We ran DFT-r2SCAN on Rh substituted at the Ta position in non-crystalline Ta4N5 (averaged over sites) (remark: not checked against measurements; a learned potential made the glass; sites were chosen for an easy hop of the host's atom) and found that its E_m (hop into adjacent Ta vacancy) is 0.96 eV. We ran PBEsol on r²SCAN geometries on Ag substituted at the Ta position in non-crystalline TaC (averaged over sites) (remark: not checked against measurements; a learned potential made the glass; other atoms move most in some hops; some hops don't start from their lowest state; only 2 sites gave a value; sites were chosen for an easy hop of the host's atom) and found that its E_m (hop into adjacent Ta vacancy) is 0.41 eV. When K substituted at the Ta position in non-crystalline Ta4N5 (averaged over sites) is calculated with DFT-r2SCAN (remark: not checked against measurements; a learned potential made the glass; only 1 site gave a value; sites were chosen for an easy hop of the host's atom), the E_m (hop into adjacent Ta vacancy) is 3.20 eV. We ran DFT-r2SCAN on Ir on Ta's site in amorphous Ta2N (mean over sites) (remark: not checked against measurements; a learned potential made the glass; other atoms move most in some hops; some hops don't start from their lowest state; sites were chosen for an easy hop of the host's atom) and found that its E_m (hop into adjacent Ta vacancy) is 0.59 eV. We ran RPBE on r²SCAN geometries on Sb substituted at the Ta position in non-crystalline Ta2N (averaged over sites) (remark: not checked against measurements; a learned potential made the glass; only 1 site gave a value; sites were chosen for an easy hop of the host's atom) and found that its E_m (hop into adjacent Ta vacancy) is 1.74 eV. We ran PBEsol on r²SCAN geometries on V substituted at the Ta position in non-crystalline Ru50Ta50 (averaged over sites) (remark: not checked against measurements; a learned potential made the glass; only 2 sites gave a value; sites were chosen for an easy hop of the host's atom) and found that its E_m (hop into adjacent Ta vacancy) is 0.67 eV. When In on Ta's site in amorphous TaN (mean over sites) is calculated with RPBE on r²SCAN geometries (remark: not checked against measurements; a learned potential made the glass; other atoms move most in some hops; only 1 site gave a value; sites were chosen for an easy hop of the host's atom), the E_m (hop into adjacent Ta vacancy) is 0.91 eV. We ran PBEsol on r²SCAN geometries on W substituted at the Ta position in non-crystalline TaN (averaged over sites) (remark: not checked against measurements; a learned potential made the glass; some hops don't start from their lowest state; sites were chosen for an easy hop of the host's atom) and found that its E_m (hop into adjacent Ta vacancy) is 1.46 eV. We ran PBEsol on r²SCAN geometries on Cu substituted at the Ta position in non-crystalline Ta50Si20N30 (averaged over sites) (remark: not checked against measurements; a learned potential made the glass; some hops end in hardly any well; sites were chosen for an easy hop of the host's atom) and found that its E_m (hop into adjacent Ta vacancy) is 0.45 eV and its ΔE_a vs Ta self-diffusion, vacancy hop (barrier difference − binding) is -1.37 eV. When Zr on Ta's site in amorphous TaN (mean over sites) is calculated with DFT-r2SCAN (remark: not checked against measurements; a learned potential made the glass; some hops don't start from their lowest state; sites were chosen for an easy hop of the host's atom), the E_m (hop into adjacent Ta vacancy) is 0.94 eV. We ran DFT-r2SCAN on Sn on Ta's site in amorphous Ta75Si25 (mean over sites) (remark: not checked against measurements; a learned potential made the glass; some hops end in hardly any well; only 2 sites gave a value; sites were chosen for an easy hop of the host's atom) and found that its E_m (hop into adjacent Ta vacancy) is 0.48 eV and its ΔE_a vs Ta self-diffusion, vacancy hop (barrier difference − binding) is -0.26 eV. We ran RPBE on r²SCAN geometries on Ir on Ta's site in amorphous Ta50N32O18 (mean over sites) (remark: not checked against measurements; a learned potential made the glass; some hops end in hardly any well; other atoms move most in some hops; sites were chosen for an easy hop of the host's atom) and found that its E_m (hop into adjacent Ta vacancy) is 2.85 eV. We ran RPBE on r²SCAN geometries on K substituted at the Ta position in non-crystalline TaN (averaged over sites) (remark: not checked against measurements; a learned potential made the glass; other atoms move most in some hops; some hops don't start from their lowest state; only 1 site gave a value; sites were chosen for an easy hop of the host's atom) and found that its E_m (hop into adjacent Ta vacancy) is 0.03 eV. We ran PBEsol on r²SCAN geometries on Sn on Ta's site in amorphous Ta50Si20N30 (mean over sites) (remark: not checked against measurements; a learned potential made the glass; some hops end in hardly any well; sites were chosen for an easy hop of the host's atom) and found that its E_m (hop into adjacent Ta vacancy) is 0.73 eV and its ΔE_a vs Ta self-diffusion, vacancy hop (barrier difference − binding) is -1.59 eV. We ran RPBE on r²SCAN geometries on Li substituted at the Ta position in non-crystalline Ta50Si20N30 (averaged over sites) (remark: not checked against measurements; a learned potential made the glass; some hops end in hardly any well; only 2 sites gave a value; sites were chosen for an easy hop of the host's atom) and found that its E_m (hop into adjacent Ta vacancy) is 0.26 eV and its ΔE_a vs Ta self-diffusion, vacancy hop (barrier difference − binding) is -1.39 eV. We ran DFT-r2SCAN on Ru on Ta's site in amorphous Ta2N (mean over sites) (remark: not checked against measurements; a learned potential made the glass; sites were chosen for an easy hop of the host's atom) and found that its E_m (hop into adjacent Ta vacancy) is 0.39 eV.